r2SCAN predicts that PuYO4 (space group P4/mmm) has a volumetric mass density of 8.80 g/cc, an energy relative to competing phases of 39 meV per atom and a cohesive energy of the solid of 6.60 eV per atom.